| compound | case | functional | remark | CBM weight on W [%] | CBM exchange splitting ΔEex (minority − majority) [eV] |
|---|---|---|---|---|---|
| α-Ga2O3:W (R-3c) with 1.56% of Ga replaced by W (6.5 × 10^20 cm^-3) | neutral dopants in a periodic supercell, undoped r2SCAN lattice parameters, without SOC | LAK on r²SCAN geometries | not checked against measurements | 0.9 | 0.018 |